First-principles data

polar Pca2₁ phase of ZrO2 with 6.25 cat.% Ba and compensating vacancies on 3.12% of O sites, +2% biaxially strained (111) film, disorder represented by a single Zr30Ba2O62 SQS, concerted polarization flip via Pbcm as the oxygens pass between cations from one side of their plane to the other by DFT-PBEsol (remark: the same calculation in r2SCAN+rVV10 missed its lab check; the polar phase is strongly distorted; real films switch at far lower fields) -> intrinsic coercive field from the path's steepest slope (forward) 14.4 MV/cm, intrinsic coercive field from the path's steepest slope (backward) 13.7 MV/cm
polar orthorhombic (Pca21) Hf0.5Zr0.5O2 with Ba on 3.12% of the cation sites and compensating vacancies on 1.56% of the O sites, (001) film at -1% biaxial strain, one quasi-random Zr16Hf15BaO63 cell, uniform polarization reversal through the tetragonal structure by r2SCAN+rVV10 (remark: this method missed its lab check; real films switch at far lower fields) -> intrinsic coercive field from the path's steepest slope (forward) 13.2 MV/cm, intrinsic coercive field from the path's steepest slope (backward) 4.2 MV/cm
Ca,Ta-codoped polar orthorhombic Hf0.5Zr0.5O2 (Pca2₁) with 3.12% Ca and 6.25% Ta on the cation sites, cell relaxed to zero stress, single Zr15Hf14Ta2CaO64 SQS, all units switched together through Pbcm, oxygen penetrating the cation planes by DFT (r2SCAN) (remark: the same calculation in r2SCAN+rVV10 missed its lab check; real films switch at far lower fields) -> intrinsic coercive field from the path's steepest slope (forward) 16.9 MV/cm, intrinsic coercive field from the path's steepest slope (backward) 17.4 MV/cm
polar orthorhombic ZrO2 (space group Pca2₁), (011) thin film, -2% biaxial misfit strain, collective polarization reversal with O²⁻ moving across the cation layers, via space group Pbcm by r2SCAN+rVV10 (remark: this method missed its lab check; real films switch at far lower fields) -> intrinsic coercive field from the path's steepest slope (forward) 13.5 MV/cm, intrinsic coercive field from the path's steepest slope (backward) 13.5 MV/cm